We ran PBEsol ΔSCF on r2SCAN+rVV10 geometries on a surface Ta atom (bonded to 5 N, and to O of the adsorbate; level with the adsorbate-free surface's top heavy atom; one of 2 alike) beside reacted O2 (split into 2 × O (on Ta)) on bare cubic TaN(100), distorted (coverage 0.65 per nm²) (remark: its lab check passed, but had no case like this; the thin slab distorts; the surface is metastable, as it has a lower form; the slab is probably too thin, so it may be 0.4 eV off; its calibration, in a metal, may not carry over; other products may be lower) and found that its core-level Ta 4f7/2 binding energy (from the Fermi level, calibrated to one measured line) is 24.24 eV.